DFT results

1. Pd3S4Cl2 in C2/m: DFT (r2SCAN) heat of formation -0.45 eV per atom
2. Al2Ni2Er3Si2 in Amm2: DFT (r2SCAN) heat of formation -0.68 eV per atom
3. K2GeBr6 in Fm-3m: HSEsol heat of formation -1.17 eV per atom
4. Cu2Eu3P2N in R-3m: DFT (r2SCAN) heat of formation -1.03 eV per atom
5. K3BP2 in C2/c: DFT (r2SCAN) heat of formation -0.53 eV per atom
6. Zr2Te3I in Pm: r2SCAN+rVV10 heat of formation -1.05 eV per atom
7. K2Cu3As3O12 in I-4: DFT (r2SCAN) heat of formation -1.23 eV per atom
8. CdMgTe2 in P-4m2: r2SCAN+rVV10 heat of formation -0.77 eV per atom
9. Heusler Ni2MnSb in Fm-3m: r2SCAN+rVV10 heat of formation -0.21 eV per atom
10. Fe3Mn2F15 in C2/c: r2SCAN+U heat of formation -2.69 eV per atom
11. GaAlSi2O6 in Fmm2: DFT (r2SCAN) heat of formation -2.71 eV per atom
12. vacancy-ordered double perovskite cesium hexachloroplatinate in Fm-3m: r2SCAN+rVV10 heat of formation -1.59 eV per atom
13. CsTl in I4/mmm: DFT (PBE) heat of formation -0.07 eV per atom
14. Lu3RbO4F2 in P-3m1: DFT (r2SCAN) heat of formation -3.61 eV per atom
15. BaGeBr4 in P21: r2SCAN+rVV10 heat of formation -1.54 eV per atom
16. Mg4Co2GeO8 in I4/mmm: hybrid DFT (HSE06) heat of formation -2.26 eV per atom
17. Pt3CaB in P4mm: DFT (r2SCAN) heat of formation -0.78 eV per atom
18. Ti2LaRbO6 in Amm2: DFT (PBEsol) heat of formation -3.11 eV per atom
19. CsPbSb in Imm2: DFT (PBEsol) heat of formation -0.32 eV per atom
20. RuMnSr2Ge2 in P4/nmm: DFT (r2SCAN) heat of formation -0.55 eV per atom
21. ZnEu2H4Cl2 in P3: DFT (r2SCAN) heat of formation -1.13 eV per atom
22. As4TeSe2 in Cm: r2SCAN+rVV10 heat of formation -0.02 eV per atom
23. Pd6La2Ge in Fm-3m: DFT (r2SCAN) heat of formation -0.83 eV per atom
24. MgO4H2 in P21/c: DFT (r2SCAN) heat of formation -1.05 eV per atom
25. VMnO4 in I41md: r2SCAN+U heat of formation -2.17 eV per atom
26. Ga4Sr3O9 in P-1: DFT (r2SCAN) heat of formation -2.55 eV per atom
27. CrAsO4 in P-421m: PBE+U heat of formation -1.85 eV per atom; vs measured: CrAsO4 (phase not stated): formation enthalpy = -1062.1 kJ/mol (298.15 K)
28. HgSr2O3 in Amm2: DFT (r2SCAN) heat of formation -2.17 eV per atom
29. Sn4AuCs5 in P-1: DFT (r2SCAN) heat of formation -0.38 eV per atom
30. C3O3N3Br3 in Fmm2: r2SCAN+D4 heat of formation -0.23 eV per atom
31. BiRhLu in P-62m: DFT (r2SCAN) heat of formation -0.75 eV per atom
32. CrVScB6 in Pmma: DFT (PBE) heat of formation -0.71 eV per atom